First-principles data

2H-WSe₂ (space group P63/mmc) doped with 2.0×10²¹ cm⁻³ niobium occupying 12.5% of the tungsten sites, bulk layered compound, periodic impurities in the neutral charge state, lattice vectors from r2SCAN+rVV10 before doping, SOC off by HSE06 on r2SCAN+rVV10 geometries (remark: not checked against measurements) → share of the conduction band edge on Nb 3.2 %, spin splitting of the conduction band edge (minority minus majority) 0.019 eV
R3m InGaZnO₄ with 25% of the In atoms replaced by Nb (3.1×10²¹ cm⁻³), crystal with Ga and Zn in separate layers, periodic array of neutral dopants, at the undoped r2SCAN lattice, site symmetry 3m, no spin-orbit coupling by DFT-r2SCAN (remark: not checked against measurements; another form is close in energy, and other methods may prefer it; dopant states pin the Fermi level, so the carrier count is an estimate) → share of the conduction band edge on Nb 4.4 %, spin splitting of the conduction band edge (minority minus majority) 0.092 eV